DFT results

compound	space group	case	method	remark	result
TiP2Se6	R3	-	r2SCAN+rVV10 and r2SCAN	-	largest shear thickness coupling k2 0.2 %; largest clamped film e31f 0.10 C/m²; largest harvesting figure 0.08 GPa
Nb3AsTe3	P63/m	-	PBEsol+SOC	-	plasma energy 1.7 eV; root mean square Fermi speed 0.29 ×10⁶ m/s; coupling weighted logarithmic mean phonon energy 16 meV; coupling weighted root mean square phonon energy 19 meV; lambda times mean square phonon energy 81 meV²; phonon energy below which half of lambda lies 16 meV
Ga2Te5	I4/m	holes	PBEsol on HSE06 bands+SOC	The mobility isn't shown to be converged with the carriers' mesh of wavevectors	effective density of states at 300 K 14 ×10¹⁹ per cm³; modelled Seebeck coefficient at 1e18 per cm3 at 300 K 600 μV/K; modelled highest power factor at 300 K 32 μW/(cm K²); electronic permittivity 12.9; static permittivity 21.3; highest phonon energy 29 meV
Sr3ZnTa2O9	P-3m1	holes	r2SCAN+SOC	-	Seebeck coefficient at 600 K (doping 1e+18 per cm³) 800 μV/K; Seebeck coefficient at 600 K (doping 1e+19 per cm³) 602 μV/K; Seebeck coefficient at 600 K (doping 1e+20 per cm³) 405 μV/K; Seebeck coefficient at 600 K (doping 1e+21 per cm³) 214 μV/K